Task: estimate the DFT (r2SCAN) result for KMnF5 [P4/mmm].
Answer: net magnetic moment 0.00 μB per atom